DFT results

W replacing Hf (W_Hf) in monoclinic HfO2 in P2_1/c (using elemental reference phases for the atomic chemical potentials) was studied in rev-vdW-DF2 with HSE06 band edges (remark: not checked against measurements), where its defect formation enthalpy with the Fermi energy at midgap equals 5.29 eV and its most stable charge state with the Fermi level at midgap equals 2 e.
Within ωB97M-V/C-PCM//B3LYP-D4, the aqueous cleavage of the Si-N bond of Si(OSiH3)3-NHSiH3 (a cluster model of silicon oxynitride) by HF2⁻ (3 further explicit waters, etchant at 1 mol/L, associative path) (remark: this method missed its lab check) is found to have a relative Gibbs energy of the post-reaction complex (25 °C, separated reactants as zero) of -15.6 kJ/mol.
the reaction Rh(OH)3(g) + e⁻ → Rh(OH)2(g) + OH⁺(g) + 2e⁻ was studied in r2SCAN-D4//ωB97X-D3(BJ) (remark: not checked against measurements), where its thermodynamic energy threshold E_thr at 0 K equals 16.08 eV.
The reaction 1/2 H2(g) → H(surface) on H/Rh(111) with 12.1 H atoms nm⁻² adsorbed on the originally clean surface (cell area 0.75 nm²) was studied in RPBE//r2SCAN+rVV10 (remark: r2SCAN+rVV10 missed its lab check; its electronic state is in doubt; r2SCAN+rVV10's magnetism here may be an artefact), where its mean differential reaction energy over the range from zero to this coverage equals -0.33 eV and its average reaction energy from 8.0 per nm² to this coverage equals -0.30 eV.
Within r2SCAN+rVV10//rev-vdW-DF2, Al(CH3CH(CH2)CH3)(dmap) adsorbed on Al/Ni-terminated NiAl(110) (dmap: 1-dimethylamino-2-propoxide) (remark: the same calculation in rev-vdW-DF2 missed its lab check) is found to have a formation energy w.r.t. Al(s) + CH4(g) + H2O(g) + NH3(g) + H2(g) of 4.23 eV.
the dissociation of adsorbed CCHO into adsorbed CCO and H on Ru(10-11) was studied in harmonic transition-state theory on RPBE//rev-vdW-DF2, where its log10(k1/s⁻¹), forward step, T = 200 °C equals 11.8, its log10(k1/s⁻¹), forward step, T = 300 °C equals 12.2, its log10(k1/s⁻¹), forward step, T = 400 °C equals 12.6 and its log10 of the reverse rate coefficient in s⁻¹ per surface site at 300 °C, for unit coverages of the reacting species equals 4.9.
Within CCSD(T)//ωB97X-D3(BJ), the gas-phase dissociation TiCpH → TiH + Cp (remark: not checked against measurements) is found to have a ΔE_diss(0 K) of 4.69 eV.
An O atom (bonded to 2 Ga and 1 Zn; 2.40 Å from the defect) at interstitial H (charge -1; as H on metal; nearest metals Zn at 1.6 Å, Zn at 1.9 Å, Ga at 2.2 Å, Ga at 3.0 Å and Ga at 3.1 Å) in a-GaZnO (Ga:Zn = 1:1) was studied in r²SCAN (remark: such values missed their lab check; a learned potential made the glass; usually not the lowest form at this charge), where its C_Q(¹⁷O) equals 4.56 MHz and its electric field gradient asymmetry parameter equals 0.34.